First-principles data

Formula; Space group; Method; Result; lab value
InP; -; DFT-LDA; a-axis length 5.833 Å; a = 5.87 Å (cubic, single crystal)
Al2O3; R-3, #148; DFT (PBEsol); calculated energy gap 5.81 eV; Al2O3 (α, R-3c): band gap 8.8 eV (300 K)